Calculated properties

r2SCAN gives BeAg2TiTe4 [Ama2] (remark: doubtful) a hole conductivity effective mass (directional harmonic mean) of 0.949 mₑ. PBEsol gives Ca2N2S [C2/c] (at 4 GPa) a V/N of 15.9 Å³/atom. PBEsol predicts that trigonal NiIr2 [P-3m1] (+1.5% (11-20) biaxial strain) has a V/N of 13.3 Å³/atom. PBEsol gives monoclinic Mg6Pb2Se7S [Cm] (remark: doubtful: it relaxed to a cell whose proportions differ from the given one's by over 8%) an electron effective mass of 0.29 mₑ. HSE06 gives trigonal Ga5ScB2N8 [P3m1] a calculated band-gap energy of 3.17 eV. PBEsol gives orthorhombic Al4Cu2NiRh [Immm] an electronic DOS in a window of about ±0.4 eV centered on the Fermi energy of 0.302 states/eV per atom, a VRH shear modulus G of 70.64 GPa, a VRH-averaged elastic modulus E of 184.9 GPa, an ω_max(Γ) of the simulation cell of 379.0 1/cm, a relative energy vs. Amm2 ordering of 3.556 meV per atom and a Poisson's ratio (Voigt–Reuss–Hill average) of 0.309. HSE06 gives tetragonal GaFeMn2N [P4/mmm] a magnetic moment per atom of 2.01 μB per atom. HSE06 gives orthorhombic ordered Hg0.75Zn0.25Se [Amm2] (+0.5% (100) biaxial strain) a calculated band-gap energy of 0.27 eV. HSE12 predicts that trigonal SnLaSbO6 [P312] has a calculated band-gap energy of 5.58 eV. PET-OMat-S (machine-learned potential) predicts that Ta5AgIn4 [P4/mmm] has a V/N of 19.3 Å³/atom. HSE06 predicts that monoclinic CrBiCl6 [C2] (constrained to the BiCrBr6 lattice) has a largest local magnetic moment (spin contribution) of 2.896 μ_B. r2SCAN gives orthorhombic AlCuAgNi [Pmmm] an a of 3.518 angstrom, a unit-cell parameter b of 3.783 angstrom, a unit-cell parameter c of 3.952 angstrom, a ρ of 8.117 g/cc, an avg. NN distance rNN of 2.583 angstrom and a shortest Ni–neighbor distance in the first coordination shell of 2.583 angstrom.